When BaCa4Cd (P4/mmm) (+3% biaxial strain in the (001) plane, other dimensions held) is calculated with PET-OMAD-S (machine-learned potential), the strain energy per atom is 8.520 meV per atom and the average in-plane stress (tensile positive) is 1.126 GPa. When Zr2Si (I4/mcm) (-0.8% biaxial strain in the (001) plane) is calculated with r2SCAN, the lowest Γ-point phonon frequency excluding acoustic modes (imaginary reported as negative) is 148.2 cm-1. We ran AM05 on Pb3SrNb2O9 (P-3m1) and found that its calculated minimum direct energy gap is 2.687 eV. We ran PBEsol on ZnGeTeO₆ (P312, No. 149) and found that its K0 is 145 GPa.